Calculated properties

Task: estimate the DFT-r2SCAN result for the (001) surface plane of HfZr4C5 (space group I4/mmm, no. 139) (top layer ZrC, then ZrC and HfC).
Answer: vertical relaxation of surface zirconium (negative towards the centre of the slab) -0.09 angstrom and vertical relaxation of surface carbon (negative towards the centre of the slab) -0.03 angstrom